Simulation summary

amorphous In-Zn oxide (In:Zn = 1:1), O atom (neighbours In at 2.11 Å (which has 4 O), In at 2.17 Å (5 O), In at 2.21 Å (6 O), In at 2.53 Å (4 O); 3.21 Å from the defect) at an O vacancy (charge +1; the missing O was bonded to 3 In and 1 Zn; nearest metals In at 2.1 Å, In at 2.5 Å, Zn at 2.6 Å, In at 2.9 Å and Zn at 3.4 Å) by r2SCAN meta-GGA (remark: not checked against measurements; a learned potential made the glass; it may ionize in a larger cell; this form is never the stable one in HSE06) -> contact hyperfine parameter for O-17 -100 MHz, ¹⁷O HFC tensor principal value of least magnitude -89.0 MHz, ¹⁷O HFC tensor principal value of intermediate magnitude -89.0 MHz, largest-magnitude ¹⁷O A-tensor principal component -122 MHz
InGaZnO<sub>4</sub> (amorphous), O atom (neighbours Zn at 1.87 Å (which has 4 O), In at 2.08 Å (5 O), In at 2.16 Å (6 O), Zn at 2.32 Å (4 O); 2.36 Å from the defect) at an O vacancy holding two H (charge +1; as two H on metals; the missing O was bonded to 2 In, 1 Ga and 1 Zn; nearest metals Ga at 2.1 Å, In at 2.2 Å, Zn at 2.3 Å, In at 2.5 Å and Zn at 3.2 Å) by r2SCAN meta-GGA (remark: a learned potential made the glass; the structure isn't a minimum in HSE06; this form is never the stable one in HSE06) -> contact hyperfine parameter for O-17 -51.0 MHz, ¹⁷O HFC tensor principal value of least magnitude -21.0 MHz, ¹⁷O HFC tensor principal value of intermediate magnitude -21.0 MHz, largest-magnitude ¹⁷O A-tensor principal component -112 MHz
a-InGaO (In:Ga = 1:1), O atom (neighbours Ga at 1.92 Å (which has 5 O), In at 2.12 Å (5 O), In at 2.21 Å (6 O), In at 2.44 Å (4 O); 2.79 Å from the defect) at an O vacancy (charge +1; the missing O was bonded to 2 In and 1 Ga; nearest metals In at 2.1 Å, In at 2.3 Å, Ga at 3.3 Å, In at 3.4 Å and In at 3.6 Å) by HSE06 on r2SCAN geometries (remark: not checked against measurements; a learned potential made the glass; it may ionize in a larger cell; this form is never the stable one in HSE06) -> contact hyperfine parameter for O-17 -155 MHz, ¹⁷O HFC tensor principal value of least magnitude -145 MHz, ¹⁷O HFC tensor principal value of intermediate magnitude -147 MHz, largest-magnitude ¹⁷O A-tensor principal component -172 MHz
amorphous oxide with a metal composition of In:Ga:Zn = 1:1:4, O atom (neighbours Zn at 1.92 Å (which has 3 O), Zn at 1.98 Å (4 O), Zn at 2.02 Å (4 O), In at 2.20 Å (6 O); 3.52 Å from the defect) at an O vacancy (charge +1; the missing O was bonded to 4 Zn; nearest metals Zn at 2.0 Å, Zn at 2.1 Å, Zn at 2.2 Å, Zn at 3.2 Å and Zn at 3.3 Å) by r2SCAN meta-GGA (remark: not checked against measurements; a learned potential made the glass; this form is never the stable one in HSE06) -> contact hyperfine parameter for O-17 -22.5 MHz, ¹⁷O HFC tensor principal value of least magnitude -17.0 MHz, ¹⁷O HFC tensor principal value of intermediate magnitude -17.2 MHz, largest-magnitude ¹⁷O A-tensor principal component -33.4 MHz
amorphous In-Ga-Zn oxide (In:Ga:Zn = 3:1:1), O atom (neighbours In at 2.07 Å (which has 4 O), In at 2.13 Å (4 O), In at 2.40 Å (6 O); 2.1 Å from the defect) at an O vacancy (charge +1; the missing O was bonded to 4 In; nearest metals In at 1.9 Å, In at 2.1 Å, In at 2.3 Å, In at 2.8 Å and Zn at 3.8 Å) by LAK on r2SCAN geometries (remark: not checked against measurements; a learned potential made the glass; the structure isn't a minimum in HSE06; this form is never the stable one in HSE06) -> contact hyperfine parameter for O-17 -54.0 MHz, ¹⁷O HFC tensor principal value of least magnitude -40.5 MHz, ¹⁷O HFC tensor principal value of intermediate magnitude -41.6 MHz, largest-magnitude ¹⁷O A-tensor principal component -79.8 MHz
amorphous In-Zn oxide (In:Zn = 1:2), O atom (neighbours Zn at 2.00 Å (which has 4 O), Zn at 2.04 Å (5 O), In at 2.10 Å (4 O), In at 2.24 Å (6 O); H at 2.29 Å; 2.29 Å from the defect) at an O vacancy holding two H (charge +1; as two H on metals; the missing O was bonded to 2 In and 2 Zn; nearest metals Zn at 1.9 Å, In at 2.1 Å, In at 2.3 Å, Zn at 3.0 Å and Zn at 3.4 Å) by LAK on r2SCAN geometries (remark: a learned potential made the glass; this form is never the stable one in HSE06) -> contact hyperfine parameter for O-17 -43.7 MHz, ¹⁷O HFC tensor principal value of least magnitude -24.5 MHz, ¹⁷O HFC tensor principal value of intermediate magnitude -25.0 MHz, largest-magnitude ¹⁷O A-tensor principal component -81.5 MHz
amorphous In-Ga-Zn oxide (In:Ga:Zn = 1:3:2), O atom (neighbours Ga at 1.83 Å (which has 4 O), Zn at 1.97 Å (4 O), In at 2.16 Å (4 O); 4.45 Å from the defect) at an O vacancy holding one H (charge 0; as H on metal; the missing O was bonded to 1 In, 1 Ga and 2 Zn; nearest metals Ga at 1.6 Å, Zn at 1.9 Å, In at 2.6 Å, Zn at 2.6 Å and Zn at 3.6 Å) by r2SCAN meta-GGA (remark: not checked against measurements; a learned potential made the glass; it may ionize in a larger cell; this form is never the stable one in HSE06) -> contact hyperfine parameter for O-17 -80.0 MHz, ¹⁷O HFC tensor principal value of least magnitude -68.0 MHz, ¹⁷O HFC tensor principal value of intermediate magnitude -69.0 MHz, largest-magnitude ¹⁷O A-tensor principal component -101 MHz
amorphous oxide with a metal composition of In:Ga:Zn = 2:1:2, O atom (neighbours Ga at 1.86 Å (which has 4 O), Ga at 1.86 Å (3 O), In at 2.18 Å (6 O); 5.42 Å from the defect) at an O vacancy holding one H (charge 0; as H on metal; the missing O was bonded to 2 In and 2 Zn; nearest metals Zn at 1.9 Å, In at 2.1 Å, In at 2.3 Å, Zn at 2.4 Å and Ga at 2.7 Å) by LAK on r2SCAN geometries (remark: not checked against measurements; a learned potential made the glass; it may ionize in a larger cell; this form is never the stable one in HSE06) -> contact hyperfine parameter for O-17 -61.3 MHz, ¹⁷O HFC tensor principal value of least magnitude -49.7 MHz, ¹⁷O HFC tensor principal value of intermediate magnitude -49.9 MHz, largest-magnitude ¹⁷O A-tensor principal component -84.2 MHz
a-InGaO (In:Ga = 1:5), O atom (neighbours Ga at 1.82 Å (which has 4 O), Ga at 2.04 Å (4 O), Ga at 2.05 Å (4 O); 1.6 Å from the defect) at an O vacancy (charge +1; the missing O was bonded to 3 Ga; nearest metals Ga at 1.5 Å, Ga at 1.9 Å, Ga at 2.1 Å, Ga at 3.2 Å and Ga at 3.5 Å) by LAK on r2SCAN geometries (remark: not checked against measurements; a learned potential made the glass; this form is never the stable one in HSE06) -> contact hyperfine parameter for O-17 -140 MHz, ¹⁷O HFC tensor principal value of least magnitude -125 MHz, ¹⁷O HFC tensor principal value of intermediate magnitude -126 MHz, largest-magnitude ¹⁷O A-tensor principal component -170 MHz
amorphous oxide with a metal composition of In:Ga:Zn = 1:3:6, O atom (neighbours Zn at 1.91 Å (which has 4 O), Zn at 1.97 Å (4 O), Ga at 2.00 Å (5 O), Zn at 2.35 Å (5 O); 2.4 Å from the defect) at interstitial H (charge 0; as H on metal; nearest metals Ga at 1.8 Å, Ga at 2.5 Å, Zn at 2.7 Å, Zn at 3.1 Å and Zn at 3.3 Å) by r2SCAN meta-GGA (remark: a learned potential made the glass; this form is never the stable one in HSE06) -> contact hyperfine parameter for O-17 -16.1 MHz, ¹⁷O HFC tensor principal value of least magnitude 7.8 MHz, ¹⁷O HFC tensor principal value of intermediate magnitude 8.0 MHz, largest-magnitude ¹⁷O A-tensor principal component -64.0 MHz
amorphous oxide with a metal composition of In:Ga:Zn = 1:1:2, O atom (neighbours Ga at 1.89 Å (which has 4 O), Zn at 1.97 Å (3 O), Zn at 2.13 Å (4 O), In at 2.60 Å (6 O); 3.42 Å from the defect) at an O vacancy (charge +1; the missing O was bonded to 1 In, 1 Ga and 2 Zn; nearest metals Zn at 1.9 Å, Zn at 1.9 Å, In at 2.2 Å, Ga at 2.9 Å and Ga at 3.6 Å) by HSE06 on r2SCAN geometries (remark: not checked against measurements; a learned potential made the glass; it may ionize in a larger cell; this form is never the stable one in HSE06) -> contact hyperfine parameter for O-17 -29.1 MHz, ¹⁷O HFC tensor principal value of least magnitude -21.2 MHz, ¹⁷O HFC tensor principal value of intermediate magnitude -21.6 MHz, largest-magnitude ¹⁷O A-tensor principal component -44.4 MHz
amorphous oxide with a metal composition of In:Ga:Zn = 1:2:1, O atom (neighbours Ga at 1.83 Å (which has 4 O), Ga at 1.85 Å (3 O), Zn at 2.04 Å (4 O); 2.93 Å from the defect) at an O vacancy (charge +1; the missing O was bonded to 1 In and 2 Ga; nearest metals Ga at 1.8 Å, Ga at 2.3 Å, In at 3.3 Å, In at 3.3 Å and Ga at 3.5 Å) by r2SCAN meta-GGA (remark: not checked against measurements; a learned potential made the glass; this form is never the stable one in HSE06) -> contact hyperfine parameter for O-17 -41.7 MHz, ¹⁷O HFC tensor principal value of least magnitude -31.4 MHz, ¹⁷O HFC tensor principal value of intermediate magnitude -31.9 MHz, largest-magnitude ¹⁷O A-tensor principal component -61.8 MHz